DFT results

Calculations on monoclinic CoGe (+4.5% shear strain between [010] and [100]) with MACE-MPA-0 (machine-learned potential) yield a strain energy per atom of 7.677 meV/atom and a σ_shear of 4.107 GPa.
Calculations on SiC3 [P-4m2] with PET-OMAD-S (machine-learned potential) yield a formation energy per atom of 0.39 eV per atom.
Calculations on SnO2 [P42/nmc] with GGA-PBE yield a minimum optical phonon frequency ω_min at the Γ point (imaginary modes negative) of 35.20 cm⁻¹.
With PET-MAD-S 1.6 (machine-learned potential), we obtain for HgZnS2 [#156] a mean atomic volume of 22.7 Å3/atom.